First-principles data

| Formula | System | Method | Remark | EB(O 1s) − ⟨EB(O 1s, defect-free film)⟩ [eV] |
|---|---|---|---|---|
| a-InGaZnO4 cooled at a rate of 3 × 10¹² K/s | O atom (neighbours Ga at 1.81 Å (which has 4 O), Zn at 1.90 Å (4 O), In at 2.08 Å (4 O); 2.91 Å from the defect) at interstitial H (charge -1; as H on metal; nearest metals In at 1.8 Å, Ga at 2.7 Å, Zn at 2.9 Å, Ga at 2.9 Å and In at 2.9 Å) | LAK ΔSCF on r2SCAN geometries | not checked against measurements; a learned potential made the glass; usually not the lowest form at this charge; includes a lasting rearrangement of the glass; without the cell's charged background, about 0.2 eV higher per unit of positive charge | 0.14 |